Crystal  Case  Functional  Remark  Result
underdense amorphous InGaZnO4 of density 5.53 g/cm³  H atom (of a hydroxyl; nearest O at 1.002 and 1.59 Å; its O has Zn at 1.91 Å (which has 4 O), Zn at 1.97 Å (3 O)) at interstitial H (charge -1; as a hydroxyl; nearest metals Zn at 2.4 Å, Zn at 2.5 Å, Zn at 2.7 Å, In at 3.2 Å and Ga at 3.3 Å)  HSE06 on r2SCAN geometries  such values missed their lab check, which had only other elements; a learned potential made the glass; it may ionize in a larger cell; metals trap two of the electrons, and in HSE06 such forms are almost never as stable as charge +1; includes a lasting rearrangement of the glass  C_Q(²H) 0.189 MHz; quadrupolar asymmetry parameter ηQ 0.07
OH-terminated amorphous SiO2 (4.1 OH nm⁻²)  reaction [C5H8N2]H* + RuO4 → [C5H8N2]ORuO2(OH)* at a full inhibitor layer of 1,3-dimethylimidazol-2-ylidene (bound by IMe + H* → C5H9N2*; 0.7 per nm²), 1.45 nm² surface unit cell, gas-phase pressure of 10 Pa  transition-state theory on optB88-vdW//r2SCAN+rVV10  not checked against measurements; one patch of a glass that a learned potential made; the slab has a lower form; with estimated vibrations  log10 of the site-normalized net reaction rate in s⁻¹ at 150 °C, with competing channels neglected -5.0; log10 of the site-normalized net reaction rate in s⁻¹ at 250 °C, with competing channels neglected -4.0; log10 of the site-normalized net reaction rate in s⁻¹ at 350 °C, with competing channels neglected -3.3
baddeleyite-type HfO2  Te_O center, lowest-energy structure taken separately for each charge  DFT-HSE06  not checked against measurements  shift of the defect formation energy on -1.5% hydrostatic volume change, q = +2, Fermi level pinned at the valence band maximum 272 meV; shift of the defect formation energy on +1.5% hydrostatic volume change, q = +2, Fermi level pinned at the valence band maximum -314 meV; strain-induced shift in formation energy under -2% in-plane biaxial strain on (001), q = +2, EF = E_VBM 698 meV; strain-induced shift in formation energy under +2% in-plane biaxial strain on (001), q = +2, EF = E_VBM -799 meV; ΔE^f (q = +2, EF = Ev, σ ∥ [100], ε = -1%) 69 meV; ΔE^f (q = +2, EF = Ev, σ ∥ [100], ε = +1%) -84 meV
H-covered Si(001)-2×1  reaction GaCH3(g) + H* → GaH(CH3)* (insertion in a surface bond) at a surface Si atom, 2.36 nm² cell  RPBE//r2SCAN+rVV10  not checked against measurements  intrinsic activation energy (adsorbed state to transition state) 0.80 eV; energy of the activated complex with the isolated reactants taken as zero 0.76 eV; Ea (reverse) 1.46 eV
diamond (C)  F_i center, neutral charge state with 1 unpaired electron  HSE06 (partly with r2SCAN force constants) + T-matrix and Boltzmann transport  the same calculation in r2SCAN missed its lab check; leaves out scattering by the defect's spin or reorientation; from a small supercell, whose images affect the defect strongly; rough, as an atom is too loosely held to be harmonic  lattice thermal conductivity at 300 K for a defect concentration of 1 × 10¹⁷ cm⁻³ 2600 W/m·K; kL (300 K, defect conc. 1e18 cm⁻³) 2470 W/m·K; κph (T = 300 K, n_def = 1 × 10¹⁹ cm⁻³) 1970 W/m·K; phonon thermal conductivity at 300 K and a defect density of 1 × 10²⁰ cm⁻³ 900 W/m·K; κph (T = 300 K, n_def = 1 × 10²¹ cm⁻³) 222 W/m·K
TaF5/H(1 ML, fcc)/Ru(0001)  adsorbed without dissociation, 0.99/nm²  r2SCAN+rVV10  not checked against measurements; counts from the monomer, though the vapour can be largely dimers  E_ads (negative for stable adsorption) -0.43 eV
4L MoS2 (AbA BaB AbA BaB)  sites labeled bottom to top, uppercase for anions and lowercase for cations  rev-vdW-DF2  not checked against measurements  vdW gap d_vdW between layers 1 and 2 from the bottom (atomic plane to atomic plane) 3.041 Å; vdW gap d_vdW between layers 2 and 3 from the bottom (atomic plane to atomic plane) 3.040 Å; vdW gap d_vdW between layers 3 and 4 from the bottom (atomic plane to atomic plane) 3.041 Å